Computed values

(NH<sub>2</sub> + H)/Si(100)-(2×1) (1 NH<sub>2</sub> and 1 H per dimer, all NH<sub>2</sub> on the same side of the row), reaction Ru(dmbd)(CO)3 → Ru(dmbd)(CO)2* + CO (Ru(dmbd)(CO)3 = tricarbonyl(2,3-dimethylbutadiene)ruthenium), in-plane cell area 1.18 nm²
functional: optB88-vdW//r²SCAN+rVV10
remark: r2SCAN+rVV10 missed its lab check on barriers
activation barrier from the adsorbed state: 1.54 eV
transition-state energy relative to the separated reactants: 0.77 eV

bare Ru(0001), bis(ethylcyclopentadienyl)ruthenium adsorbed on a full inhibitor layer of phenol (bound by phenol → C6H5O* + ½ H2; 2.5 per nm²), less one molecule per cell,, 1.57 nm² cell
functional: transition-state theory on optB88-vdW//r²SCAN+rVV10
remark: not checked against measurements; with estimated vibrations
E<sub>a</sub>(molecular desorption, 250 °C) in the Arrhenius rate law: 1.03 eV
log10 k<sub>des</sub> (k<sub>des</sub> in s⁻¹) for desorption of the intact molecule at 150 °C: 5.9
log10 k<sub>des</sub> (k<sub>des</sub> in s⁻¹) for desorption of the intact molecule at 250 °C: 8.3
log10 k<sub>des</sub> (k<sub>des</sub> in s⁻¹) for desorption of the intact molecule at 350 °C: 9.9

TiN(100) (clean surface), (1,3-cyclohexadiene)(p-cymene)ruthenium adsorbed on a full inhibitor layer of acetic acid (bound by AcOH → C2H3O2* + ½ H2; 5.6 per nm²), less one molecule per cell,, in-plane cell area 1.78 nm²
functional: optB88-vdW//r²SCAN+rVV10
remark: not checked against measurements
E<sub>ads</sub> of the molecule (negative = bound): -1.27 eV

amorphous HfO2 with 6.7 OH per nm², tetrakis(dimethylamido)hafnium adsorbed on a full inhibitor layer of benzotriazole (bound by benzotriazole + OH* → C6H4N3* + H2O; 4.2 per nm²), less one molecule per cell,, 1.19 nm² cell
functional: rev-vdW-DF2//r²SCAN+rVV10
remark: not checked against measurements; one patch of a glass that a learned potential made
E<sub>ads</sub> of the molecule (negative = bound): -0.69 eV

amorphous Al<sub>2</sub>O<sub>3</sub> surface with an OH density of 7.2 nm⁻², bis(acetylacetonato)dioxomolybdenum adsorbed on a full inhibitor layer of aniline (bound by aniline + OH* → C6H6N* + H2O; 4.5 per nm²), in-plane cell area 1.11 nm²
functional: optB88-vdW//r²SCAN+rVV10
remark: not checked against measurements; crowded by its periodic images; one patch of a glass that a learned potential made; the slab has a lower form
E<sub>ads</sub> of the molecule (negative = bound): -1.07 eV

(2×1)-reconstructed Ge(100) with each dimer atom capped by a single H compared with amorphous SiO<sub>2</sub> bearing 4.1 OH/nm², initial uptake of AsH3 with no inhibitor, precursor gas at 10 Pa
functional: transition-state theory on HSE06-D3(BJ)//r²SCAN+rVV10 (no better than guessing on published processes)
remark: r2SCAN+rVV10 missed its lab check on sticking probabilities; first steps on ideal surfaces, not a film's selectivity; one patch of a glass that a learned potential made; the limits are for a further step that takes 1 s or no time; the slab has a lower form; this approach missed its lab check on selectivity; uptake on H-terminated Ge may be too low
lower limit of log₁₀[r<sub>uptake</sub>(H-terminated Ge)/r<sub>uptake</sub>(SiO<sub>2</sub>)] at 400 °C: 1.2
lower limit of log₁₀[r<sub>uptake</sub>(H-terminated Ge)/r<sub>uptake</sub>(SiO<sub>2</sub>)] at 500 °C: 1.1
lower limit of log₁₀[r<sub>uptake</sub>(H-terminated Ge)/r<sub>uptake</sub>(SiO<sub>2</sub>)] at 600 °C: 1.0
upper limit of log10 selectivity (ratio of uptake rates) for H-terminated Ge over SiO<sub>2</sub> at 400 °C: 5.7
upper limit of log10 selectivity (ratio of uptake rates) for H-terminated Ge over SiO<sub>2</sub> at 500 °C: 5.0
upper limit of log10 selectivity (ratio of uptake rates) for H-terminated Ge over SiO<sub>2</sub> at 600 °C: 4.5

bare (110) face of tungsten, reaction Mo(NMe2)4 → Mo(NMe2)3* + NMe2* (Mo(NMe2)4 = tetrakis(dimethylamido)molybdenum) at a full inhibitor layer of aniline (bound by aniline → C6H6N* + ½ H2; 2.7 per nm²), in-plane cell area 1.48 nm²
functional: optB88-vdW//r²SCAN+rVV10
remark: not checked against measurements; from a constrained structure, not a true saddle; its electronic state is in doubt
transition-state energy relative to the separated reactants: 3.21 eV
activation barrier from the adsorbed state: 4.20 eV
ΔE<sub>TS</sub>, inhibited minus uninhibited surface, each at its best site: 7.37 eV

Mo(110), with half a layer of O in threefold hollows (2×1), reaction Ru(EtCp)2 → C14H17Ru* + H* (by C-H scission, on the surface's metal atoms; Ru(EtCp)2 = bis(ethylcyclopentadienyl)ruthenium), 1.12 nm² cell, gas at 10 Pa
functional: transition-state theory on r²SCAN+rVV10
remark: this method missed its lab check on sticking probabilities; assumes that the H is carried off
log₁₀ of the net reaction rate per surface site (s⁻¹) at 150 °C, side reactions ignored: 4.1
log₁₀ of the net reaction rate per surface site (s⁻¹) at 250 °C, side reactions ignored: 3.7
log₁₀ of the net reaction rate per surface site (s⁻¹) at 350 °C, side reactions ignored: 3.1
log₁₀ of the net reaction rate per surface site (s⁻¹) at 450 °C, side reactions ignored: 2.6

NiSi(010) (bare, space group Pnma, shortest axis b), (cyclopentadienyl)tris(dimethylamido)hafnium adsorbed, in-plane cell area 1.13 nm²
functional: transition-state theory on optB88-vdW//r²SCAN+rVV10
remark: not checked against measurements; the slab has a lower form
E<sub>a</sub>(molecular desorption, 250 °C) in the Arrhenius rate law: 1.75 eV
log10 k<sub>des</sub> (k<sub>des</sub> in s⁻¹) for desorption of the intact molecule at 150 °C: 1.2
log10 k<sub>des</sub> (k<sub>des</sub> in s⁻¹) for desorption of the intact molecule at 250 °C: 5.2
log10 k<sub>des</sub> (k<sub>des</sub> in s⁻¹) for desorption of the intact molecule at 350 °C: 7.9
log10 k<sub>des</sub> (k<sub>des</sub> in s⁻¹) for desorption of the intact molecule at 450 °C: 9.8

methylated amorphous SiO<sub>2</sub> with 2.8 Si-CH<sub>3</sub>/nm² and 1.4 OH/nm² (model of SiOCH), reaction O-[C3H9Si]* + Ni(dmap)2 → O-Ni(dmap)* + [C3H9Si]dmap (Ni(dmap)2 = bis(1-dimethylamino-2-propoxo)nickel) at a full inhibitor layer of (dimethylamino)trimethylsilane (bound by SiMe3(NMe2) + H* → SiC3H9* + C2H7N; 0.7 per nm²), cell footprint 1.45 nm², gas pressure set to 10 Pa
functional: transition-state theory on optB88-vdW//r²SCAN+rVV10
remark: not checked against measurements; an unconfirmed saddle; one patch of a glass that a learned potential made; the separated products may be too high; the slab may have a lower form; with estimated vibrations
log₁₀ of the net reaction rate per surface site (s⁻¹) at 150 °C, side reactions ignored: -15.5
log₁₀ of the net reaction rate per surface site (s⁻¹) at 250 °C, side reactions ignored: -12.8
log₁₀ of the net reaction rate per surface site (s⁻¹) at 350 °C, side reactions ignored: -10.9

bare (111) face of copper, reaction Ru(EtCp)2 → Ru(EtCp)* + EtCp* (Ru(EtCp)2 = bis(ethylcyclopentadienyl)ruthenium) at a full inhibitor layer of butyltrihydroxysilane (bound by Si(nBu)(OH)3 → SiC4H11O3* + ½ H2; 5.4 per nm²), less one molecule per cell,, cell footprint 1.48 nm², gas pressure set to 10 Pa
functional: transition-state theory on optB88-vdW//r²SCAN+rVV10
remark: not checked against measurements; a surface atom is drawn up, over an unknown barrier; from a constrained structure, not a true saddle; the final products' energy is unknown; the inhibitors move aside, over an unknown barrier; the reference layer relaxed to a lower form; with estimated vibrations
log₁₀ of the net reaction rate per surface site (s⁻¹) at 150 °C, side reactions ignored: -34.2
log₁₀ of the net reaction rate per surface site (s⁻¹) at 250 °C, side reactions ignored: -27.7
log₁₀ of the net reaction rate per surface site (s⁻¹) at 350 °C, side reactions ignored: -23.3

a-Si<sub>3</sub>N<sub>4</sub> with 4.3 NH<sub>2</sub>/nm² and 4.3 NH/nm², reaction N-H* + MoCp2H2 → N-MoH(C5H5)2* + H2 (MoCp2H2 = bis(cyclopentadienyl)dihydridomolybdenum) at a full inhibitor layer of acetic acid (bound by AcOH + NH2* → C2H3O2* + NH3; 4.3 per nm²), cell footprint 1.16 nm², gas pressure set to 10 Pa
functional: transition-state theory on rev-vdW-DF2//r²SCAN+rVV10
remark: not checked against measurements; a spectator ligand has slipped on or left its metal; an unconfirmed saddle; its edge-sharing tetrahedra may be unusually reactive; one patch of a glass that a learned potential made; the separated products may be too high; the slab has a lower form; with estimated vibrations
log₁₀ of the net reaction rate per surface site (s⁻¹) at 150 °C, side reactions ignored: -30.7
log₁₀ of the net reaction rate per surface site (s⁻¹) at 250 °C, side reactions ignored: -25.2
log₁₀ of the net reaction rate per surface site (s⁻¹) at 350 °C, side reactions ignored: -21.4

amorphous InGaZnO4 with 6.9 OH per nm², reaction Hf(OtBu)4 → Hf(OtBu)3* + OtBu* (with one of the surface's OH pulled off it and onto the Hf in the product's settled form; Hf(OtBu)4 = tetrakis(tert-butoxo)hafnium), 2.33 nm² cell
functional: rev-vdW-DF2//r²SCAN+rVV10
remark: r2SCAN+rVV10 missed its lab check on barriers; a lower path may exist; one patch of a glass that a learned potential made; the slab has a lower form
transition-state energy relative to the separated reactants: -0.85 eV

Cu<sub>2</sub>O(100) (5.6 bridging OH/nm², a model of copper's native oxide) after O-H* + MoOF<sub>4</sub> → O-MoOF<sub>3</sub>* + HF, with its product in place, reaction MoOF3* + H2 → MoHOF2* + HF, in-plane cell area 1.43 nm²
functional: r²SCAN+rVV10
remark: the precursor's own reaction is doubtful
atoms-in-molecules (AIM) charge of the reacting Mo atom at the transition state: 2.49 e
atoms-in-molecules (AIM) charge of the reacting F atom at the transition state: -0.76 e

clean c-TaN(100), distorted, reaction MoCl5 → MoCl4* + Cl* at a full inhibitor layer of 3-hexyne (bound by hexyne → C6H9* + ½ H2; 3.2 per nm²), cell footprint 1.54 nm², gas pressure set to 10 Pa
functional: transition-state theory on rev-vdW-DF2//r²SCAN+rVV10
remark: not checked against measurements; each molecule is taken to wait as the bound ion; from a constrained structure, not a true saddle; its electronic state is in doubt; the ideal slab's distortion is peculiar to this cell; the inhibitors move aside, over an unknown barrier; the top may be a constrained point on the way into the layer; with estimated vibrations
base-10 logarithm of the reverse rate coefficient in s⁻¹ at 400 °C: 11.0